Simulation summary

3C-SiC [F-43m], B on Si's site, 3C polytype, charge 0, spin 1/2, about C3v symmetry, nucleus: Si with 4 C at 1.88 to 1.91 Å, 4.9 Å from the atom with the most spin, mean of 3 alike / DD-PBE0 on HSE06 geometries / net spin within the atom's Voronoi cell: 0.009 electrons
gas-phase dissociation LaHEt2⁻ → LaHEt⁻ (rearranged) + C2H5 / ωB97M-V//ωB97X-D3(BJ) (remark: not checked against measurements) / ΔE_diss(0 K): 2.41 eV
gaseous Fe(OAc)2⁺, sextet, cation of: bis(acetato)iron / ωB97X-D3(BJ) / Hirshfeld charge on Fe: 0.85 e / Hirshfeld charge on each acetato ligand: 0.08 e / Hirshfeld N_α − N_β for the Fe atom: 4.18 / Hirshfeld spin population on each acetato ligand: 0.41
Ca/Ta co-substituted wurtzite GaN with cation-site fractions of 25% Ca and 12.5% Ta, stress-free, one quasi-random Ga30Ca12Ta6N48 cell, lowest unconstrained path found for polarization reversal in 48 formula units / LDA (remark: not checked against measurements) / energy barrier for polarization reversal: 54.9 meV per formula unit
the reaction MoO2Cl2* → MoOCl2* + O* on Mo(110) precovered with 3.6 CH3 per nm², 1.12 nm² cell / r²SCAN+rVV10//rev-vdW-DF2 (remark: the same calculation in rev-vdW-DF2 missed its lab check on clean surfaces' barriers) / energy of the activated complex relative to the reactant in the gas phase: -5.09 eV / transition-state energy relative to that on the clean surface, both referenced to the gas phase: 0.12 eV
BN [F4̄3m], C-on-B substitution, charge +1, atom: N with 1 C at 1.51 Å and 3 B at 1.60 Å, 1.5 Å from the defect / PBEsol ΔSCF on r²SCAN geometries (remark: such values missed their lab check) / N 1s binding energy shift with respect to the pristine bulk: 1.74 eV
aqueous [Al(OH)3-NH2]⁻, before any attack on the bond shown by the dash / B3LYP-D4/C-PCM (remark: continuum solvation is poor at so high a charge) / Al–N_LG distance (LG: leaving group): 1.832 Å
otherwise clean silicon (001) surface with (2×1) terraces separated by rebonded SB steps, reaction H* + H* → H2(g) (recombinative desorption) at the two atoms of the upper terrace's last dimer (Si-H and Ge-H), 4.73 nm² cell / transition-state theory on r²SCAN+rVV10 (remark: this method missed its lab check on barriers; the steps were kept buckled, though a level form with spins is lower in some methods) / common logarithm of the reaction rate constant over the barrier (s⁻¹) at T = 400 °C: -2.1 / common logarithm of the reaction rate constant over the barrier (s⁻¹) at T = 600 °C: 1.5 / common logarithm of the reaction rate constant over the barrier (s⁻¹) at T = 800 °C: 3.8 / common logarithm of the reaction rate constant over the barrier (s⁻¹) at T = 1000 °C: 5.3
OH-terminated amorphous SiO₂ (4.1 OH nm⁻²), reaction O-H* + RuO4 → O-RuO3(OH)* at a full inhibitor layer of trimethoxy(phenyl)silane (bound by SiPh(OMe)3 + H* → SiC8H11O2* + CH4O; 2.1 per nm²), less one molecule per cell,, 1.45 nm² cell, gas at 10 Pa / transition-state theory on rev-vdW-DF2//r²SCAN+rVV10 (remark: not checked against measurements; a lower path may exist; one patch of a glass that a learned potential made; the product can fall back, so it assumes a further step that takes 1 s; the reference layer relaxed to a lower form; the slab has a lower form; with estimated vibrations) / common logarithm of the net per-site reaction rate in s⁻¹ at 150 °C, competition from other reactions ignored: -24.2 / common logarithm of the net per-site reaction rate in s⁻¹ at 250 °C, competition from other reactions ignored: -21.9 / common logarithm of the net per-site reaction rate in s⁻¹ at 350 °C, competition from other reactions ignored: -20.3
In-Zn-O in the amorphous phase (In:Zn at. ratio 1:5), Zn atom (bonded to 4 O; 3.91 Å from the defect) at interstitial H (charge -1; as H on metal; nearest metals Zn at 1.6 Å, Zn at 1.7 Å, Zn at 2.7 Å, Zn at 2.8 Å and In at 2.8 Å) / LAK on r²SCAN geometries (remark: such values missed their lab check; a learned potential made the glass; usually not the lowest form at this charge) / ⁶⁷Zn NMR quadrupolar coupling parameter C_Q: 22.7 MHz
interstitial F in amorphous Ga-Zn oxide (Ga:Zn = 2:1), at a site where it rests at charge -1 as a fluoride ion, with F bonded to Ga at 1.91 Å, Zn at 1.96 Å, Fermi level at the conduction band minimum, against ½F2 / DD-PBE0 (remark: a learned potential made the glass; not checked against measurements; one site in one model) / energy required to form the defect in charge state -1: -3.81 eV
interstitial H in amorphous In-Zn oxide (In:Zn = 2:1), mean over samples / HISS + transition-state theory with r²SCAN prefactors (remark: a learned potential made the glass; the activation energy is too high, to judge by measurements) / base-10 logarithm of the defect diffusivity in cm²/s at 100 °C in the +1 charge state: -19.9 / base-10 logarithm of the defect diffusivity in cm²/s at 200 °C in the +1 charge state: -16.0 / base-10 logarithm of the defect diffusivity in cm²/s at 300 °C in the +1 charge state: -13.4 / base-10 logarithm of the defect diffusivity in cm²/s at 400 °C in the +1 charge state: -11.6
melt-quenched amorphous InGaZnO₄ (quench rate 3 K/ps), In atom (bonded to 5 O; 3.20 Å from the defect) at an O vacancy holding one H (charge -1; as H on metal; the missing O was bonded to 1 In and 2 Ga; nearest metals Ga at 1.6 Å, In at 1.6 Å, Ga at 2.2 Å, In at 3.1 Å and Ga at 3.6 Å) / LAK on r²SCAN geometries (remark: such values missed their lab check, which had only other elements; a learned potential made the glass; metals trap two of the electrons, and in HSE06 such forms are almost never as stable as charge +1; the sign means little, as η is near 1) / quadrupole coupling constant C_Q of ¹¹⁵In: 139 MHz
Si replacing Al at the 180° (213̄0) DW in wurtzite-phase AlN, an IDB* with a kink every 2½ cells, whose step moves those kinks, at +4% biaxial strain across the polar axis, charge +1, one defect per 83 Å² of wall / HSE06 on r²SCAN+rVV10 geometries (remark: not checked against measurements; uncorrected for its images' field, which can attract the wall) / ΔE‡ of the domain-wall step through the defect, easier direction: 1.238 eV / activation energy for the domain wall to step through the defect (harder direction): 1.239 eV / overall migration barrier of the domain wall past the defect in the easier direction: 1.290 eV / overall barrier to wall passage through the defect, higher-barrier direction: 1.341 eV
reaction SiN(CH3)2* → N(CH3)2* + Si* on Si-terminated tetragonal MoSi2(112) / r²SCAN+rVV10//rev-vdW-DF2 (remark: not checked against measurements) / reaction energy with each species adsorbed separately: -0.52 eV
dissociation of adsorbed Ta(C₂H₅)Cl₄ into Ta(C₂H₄)Cl₄* and H* on Al-terminated Al₃Ta(110) / rev-vdW-DF2 (remark: the barrier may be too low, as DFT didn't follow the whole path) / length of the breaking C-H bond in the transition state: 1.56 Å / absolute value of the transition-state imaginary frequency, frozen slab: 805 1/cm / Q_ads^TS (Bader, net): -2.15 e / zero-point energy correction to the forward activation energy: -0.11 eV
BBB adsorbed on Si-terminated TaSi2(10-12) / r²SCAN+rVV10//rev-vdW-DF2 (remark: the same calculation in rev-vdW-DF2 missed its lab check; the surface itself rearranges) / formation energy referenced to gas-phase BH₃ and H₂: -2.54 eV
bare NiAl(110), Cl atom (in Cl5Si2; bonded to Si; one of 5 alike) of reacted Si2Cl6 (split into Cl5Si2 (on Ni) and Cl (on Al and Ni)), coverage 1.08 per nm² / r²SCAN ΔSCF on r²SCAN+rVV10 geometries (remark: its lab check passed, but had no case like this; other products may be lower) / Cl 2p3/2 binding energy (referenced to the Fermi level, calibrated to one measured line): 199.77 eV
anatase TiO₂ with 1 Ti replaced by Si in a supercell of 8 formula units, (101) film at -2% biaxial strain, space group Cm, the ideal anatase cell's axes / LDA (remark: not checked against measurements) / cell length a: 3.735 Å / unit-cell edge length b: 3.627 Å / c-axis lattice constant: 9.346 Å / unit-cell volume per formula unit (V/Z): 31.61 Å3 / maximum lattice angle deviation from 90°: 2.6 °
perovskite modification of BaSnO₃, (001) film at 0% biaxial strain, space group I4/mcm, pseudocubic axes a ≤ b, single domain at 0 K and fixed strain / PBEsol (remark: not checked against measurements; its symmetry isn't settled; the gap is narrow, which makes responses unsure) / out-of-plane dielectric constant between fields of ±1 MV/cm: 21.6 / P(1 MV/cm) − P(0) along the film normal: 1.83 μC/cm2 / energy density ∫E dP on charging to 1 MV/cm along the surface normal: 0.91 J/cm³
Ga-Zn-O in the amorphous phase (Ga:Zn at. ratio 1:2), 14 O atoms (those within 4 Å of the defect) at an O vacancy (charge +2; the missing O was bonded to 4 Zn; nearest metals Zn at 2.2 Å, Zn at 2.6 Å, Zn at 3.0 Å, Ga at 3.1 Å and Zn at 3.2 Å) / r2SCAN (remark: not checked against measurements; a learned potential made the glass; without the cell's charged background, about 0.2 eV higher per unit of positive charge) / average O 1s XPS binding-energy shift (initial-state approximation, referenced to the same atoms without the defect): 0.03 eV
hydroxylated α-Al₂O₃ substrate, (0001) face, bridging OH site density 15.3 nm⁻², reaction O-H* + SiMe3(NC4H8) → O-SiMe3* + pyrrolidine (first ligand exchange), 1.37 nm² cell / r²SCAN+rVV10 (remark: not checked against measurements) / energy of adsorption before reaction, with negative values for bound states: -0.89 eV / ΔE_rxn from the separated reactants to the separated products: -0.49 eV / reaction energy ΔE, separated reactants → adsorbed products (before desorption): -0.93 eV / desorption energy E_des (gaseous product): 0.43 eV
gaseous InCl2(acac), acac: acetylacetonato / PBE0-D3(BJ) / In-Cl internuclear separation (center-ligand): 2.311 Å / In-O internuclear separation (center-ligand): 2.092 Å / IAO charge on the central In: 1.16 e / atoms-in-molecules (AIM) charge of the central In atom: 1.81 e
tetragonal MgF₂, Si-on-F substitution / HSE06 / nearest-neighbour distance d_NN of Si (neighbour: F), charge +3: 1.68 Å / off-centre displacement of the Si atom at charge +3: 1.40 Å / nearest-neighbour distance d_NN of Si (neighbour: F), charge +2: 1.74 Å / off-centre displacement of the Si atom at charge +2: 1.14 Å / nearest-neighbour distance d_NN of Si (neighbour: F), charge +1: 1.83 Å / off-centre displacement of the Si atom at charge +1: 1.06 Å
InAl₇N₈ [Cm], Bi-on-Al substitution, an ordered alloy, on the 2a site with 4 N neighbours at a mean 1.91 Å / r²SCAN with HSE06 band edges (remark: spin-orbit coupling matters here, and is left out; the host's gap may be too narrow) / (+2/+1) CTL above the VBM: 1.48 eV / (+2/+1) CTL below the CBM: 3.05 eV / (+1/0) CTL above the VBM: 2.27 eV / (+1/0) CTL below the CBM: 2.27 eV
Ga-Zn-O in the amorphous phase (Ga:Zn at. ratio 1:1), O atom (bonded to 2 Ga and 2 Zn; 3.96 Å from the defect) at interstitial H (charge -1; as a hydroxyl; nearest metals Ga at 2.5 Å, Ga at 2.5 Å, Zn at 2.5 Å, Zn at 2.6 Å and Zn at 2.8 Å) / LAK on r²SCAN geometries (remark: such values missed their lab check; a learned potential made the glass; metals trap two of the electrons, and in HSE06 such forms are almost never as stable as charge +1) / C_Q (e²qQ/h) of ¹⁷O: 2.11 MHz
gas-phase dissociative electron attachment e⁻ + ZnEt(OMe) → Zn(OMe)⁻ + C2H5 / B2GP-PLYP-D3(BJ)//ωB97X-D3(BJ) (remark: not checked against measurements) / thermodynamic energy threshold E_thr at 0 K: 1.27 eV
anatase TiO₂ supercell of 8 formula units with 1 Sb substituting for Ti and 1 N for O, lowest arrangement found, stress-free, space group Cm, the ideal anatase cell's axes a ≤ b / PBEsol (remark: not checked against measurements) / cell length a: 3.788 Å / unit-cell edge length b: 3.801 Å / c-axis lattice constant: 9.701 Å / unit-cell volume per formula unit (V/Z): 34.92 Å3
wurtzite ZnO, Cu–vacancy defect pair (Cu_{Zn}–V_{Zn}), charge -2, spin 1/2, about Cs symmetry, nucleus: Zn with 4 O at 1.88 to 2.01 Å, 3.16 Å from the atom with the most spin, mean of 2 alike / DD-PBE0 on HSE06 geometries / ⁶⁷Zn quadrupolar coupling constant C_Q: -16.5 MHz / net spin within the atom's Voronoi cell: 0.002 electrons
gas-phase reaction Fe(CO)4(SMe2) → Fe(CO)4 + Me2S / CCSD(T)//PBE0-D3(BJ) (remark: a ground state's spin is unsure; a large T1 diagnostic) / reaction enthalpy for bond cleavage at 298 K: 155.9 kJ/mol
amorphous HfO2 with 6.7 OH per nm², reaction O-H* + HfCp(NMe2)3 → O-Hf(C5H5)(NMe2)2* + HNMe2 (HfCp(NMe2)3 = (cyclopentadienyl)tris(dimethylamido)hafnium) at a full inhibitor layer of butyltrihydroxysilane (bound by Si(nBu)(OH)3 + OH* → SiC4H11O3* + H2O; 4.2 per nm²), less one molecule per cell,, 1.19 nm² cell, gas at 10 Pa / transition-state theory on optB88-vdW//r²SCAN+rVV10 (remark: not checked against measurements; a lower path may exist; from a constrained structure, not a true saddle; one patch of a glass that a learned potential made; the final products' energy is unknown; the reference layer relaxed to a lower form; with estimated vibrations) / common logarithm of the net per-site reaction rate in s⁻¹ at 150 °C, competition from other reactions ignored: -47.5 / common logarithm of the net per-site reaction rate in s⁻¹ at 250 °C, competition from other reactions ignored: -39.8 / common logarithm of the net per-site reaction rate in s⁻¹ at 350 °C, competition from other reactions ignored: -34.5
Ga-substituted m-phase Hf₀.₇₅Zr₀.₂₅O₂ (P21/c) with a Ga cation fraction of 6.25% and a compensating O-vacancy fraction of 1.56%, stress-free, one quasi-random Hf23Zr7Ga2O63 cell / r²SCAN+rVV10 / mean static dielectric constant at fixed strain: 17.8 / lowest principal static dielectric constant at constant strain: 15.0 / second-largest principal static permittivity at constant strain: 18.4 / largest principal static dielectric constant at fixed strain: 19.9